Computed values

LiBiO₃ [R3̄c]
functional: SevenNet-0 (machine-learned potential)
remark: without LO-TO splitting
highest zone-center phonon frequency: 573 cm⁻¹

NbHfGa6 [C2/m]
functional: PET-MAD-S 1.6 (machine-learned potential)
remark: without LO-TO splitting
highest zone-center phonon frequency: 239 cm⁻¹

rock-salt LaTe
functional: MS2
remark: without LO-TO splitting
highest zone-center phonon frequency: 153 cm⁻¹

Fe₅NiSnGe [Amm2]
functional: PET-OMat-S (machine-learned potential)
remark: without LO-TO splitting
highest zone-center phonon frequency: 285 cm⁻¹

rock-salt TaC
functional: GGA-PBEsol
remark: without LO-TO splitting
highest zone-center phonon frequency: 563 cm⁻¹

Al₂Cu [I4/mmm]
functional: GGA-PBEsol
remark: without LO-TO splitting
highest zone-center phonon frequency: 277 cm⁻¹

GaAl₃N₄ [P4̄3m], [001]–[110] shear strain: +5.4%
functional: DFT-LDA
remark: without LO-TO splitting
highest zone-center phonon frequency: 730 cm⁻¹

ScSbSeTe₂ [Cm]
functional: PET-MAD-S 1.6+D3(BJ) (machine-learned potential)
remark: without LO-TO splitting
highest zone-center phonon frequency: 232 cm⁻¹

WSiC₂ [P6₃mc], in the unit cell of TiSiC₂
functional: GGA-PBE
remark: without LO-TO splitting
highest zone-center phonon frequency: 786 cm⁻¹

IrCu₂ [P3̄m1]
functional: CHGNet 0.3.0 (machine-learned potential)
remark: without LO-TO splitting
highest zone-center phonon frequency: 229 cm⁻¹

Cs₂SnI₆ double perovskite, +1.5% biaxial strain parallel to (001)
functional: GGA-PBEsol
remark: without LO-TO splitting
highest zone-center phonon frequency: 159 cm⁻¹

GaAlAsSb [Pmm2]
functional: DFT-LDA
remark: without LO-TO splitting
highest zone-center phonon frequency: 351 cm⁻¹

PbCd2Te3 [Imm2]
functional: SevenNet-l3i5 (machine-learned potential)
remark: without LO-TO splitting
highest zone-center phonon frequency: 134 cm⁻¹

AlBAs₂ [R3m], in the unit cell of GaBAs₂
functional: r2SCAN meta-GGA
remark: without LO-TO splitting
highest zone-center phonon frequency: 648 cm⁻¹

NaMgAs [P4/nmm], -2.25% biaxial strain parallel to (001)
functional: GGA-PBEsol
remark: without LO-TO splitting
highest zone-center phonon frequency: 319 cm⁻¹

SnSe₂ [P3̄m1], in the unit cell of PtSe₂
functional: PBE+D3(BJ)
remark: without LO-TO splitting
highest zone-center phonon frequency: 240 cm⁻¹